At the r2SCAN level, Zr<sub>2</sub>Ti<sub>5</sub>NbCo<sub>2</sub> in No. 127 shows a mean Bader charge (Zr) of 0.57 e, a mean Bader charge (Ti) of 0.87 e, a mean Bader charge (Nb) of -1.39 e and a mean Bader charge (Co) of -2.05 e.

At the r2SCAN level, AuAsOSe in No. 4 shows an electron effective mass of 1.00 electron masses.

At the r2SCAN level, Li<sub>4</sub>YSbO<sub>6</sub> in No. 5 shows an electron mass (at 10° from [101]) of 0.48 m_e, an electron mass (along b) of 0.49 m_e and an electron mass (at 12° from [10−1]) of 0.70 m_e.

According to r²SCAN + spin-orbit coupling, Ba5Re3O15Cl in P63cm has a valence spin splitting of 0.00 meV and a conduction spin splitting of 0.00 meV.

At the r²SCAN+rVV10 level, C<sub>6</sub>H<sub>6</sub>Cl<sub>2</sub>N<sub>2</sub>OPd in No. 14 shows a mean Bader charge (Pd) of 0.79 e, a mean Bader charge (C) of 0.27 e, a mean Bader charge (O) of -0.72 e, a mean Bader charge (N) of -0.92 e, a mean Bader charge (H) of 0.21 e and a mean Bader charge (Cl) of -0.56 e.

According to r²SCAN+rVV10, Ba<sub>3</sub>Y<sub>3</sub>MgSe<sub>8</sub> in No. 166 has an interband ε2 (0.5 eV) of 1.5, an interband ε2 (0.75 eV) of 0.22, an interband ε2 (1 eV) of 0.07, an interband ε2 (1.25 eV) of 0.16, an interband ε2 (1.5 eV) of 0.77 and an interband ε2 (2 eV) of 0.20.

At the HSE06 level, Cs2ReH9 in P-62m shows a theoretical least direct gap of 6.02 eV, a theoretical band gap with spin-orbit coupling of 5.78 eV and a theoretical least direct gap with spin-orbit coupling of 5.86 eV.

At the r2SCAN level, Ni<sub>7</sub>GeSb<sub>2</sub> in No. 139 shows an interband ε2 (3 eV) of 12 and an interband ε2 (5 eV) of 7.7.

According to r2SCAN, Ga6Al in P4/mmm has a nearest neighbours (Ga–Ga) of 2.74 Å and a nearest neighbours (Ga–Al) of 2.81 Å.

According to r2SCAN, Zr<sub>5</sub>O<sub>2</sub> in No. 15 has a bulk modulus of 151 GPa.

At the r2SCAN level, Ag<sub>2</sub>Au<sub>5</sub>Zn<sub>5</sub> in No. 12 shows a reflectance (450 nm) of 70 %, a reflectance (550 nm) of 73 %, a reflectance (633 nm) of 78 % and a reflectance (650 nm) of 79 %.

At the r²SCAN shifted to the HSE06 gap level, BaCu<sub>2</sub>F<sub>8</sub> in No. 5 shows a refractive index at 589 nm (along b) of 1.59, a refractive index at 589 nm (at 12° from c) of 1.72 and a refractive index at 589 nm (at 22° from a) of 1.83.